Nb on Hf's site next to interstitial N in monoclinic HfO2 (P21/c) (charge +1, spin 1/2, about C1 symmetry, nucleus: O with 4 Hf at 2.13 to 2.29 Å, 2.79 Å from the atom with the most spin) was studied in r²SCAN on HSE06 geometries (remark: this charge is never the stable one), where its ¹⁷O NQCC equals -0.78 MHz and its spin-up minus spin-down electron count in the atom's Voronoi cell equals 0.013 electrons. Within r²SCAN on HSE06 geometries, a gallium atom occupying an aluminum lattice site paired with an oxygen vacancy defect (GaAl–VO) in alpha-aluminium oxide (charge -1, spin 1/2, about C1 symmetry, nucleus: O with 4 Al at 1.85 to 2.01 Å, 2.95 Å from the atom with the most spin) is found to have a ¹⁷O NQCC of 2.34 MHz and a spin-up minus spin-down electron count in the atom's Voronoi cell of 0.031 electrons.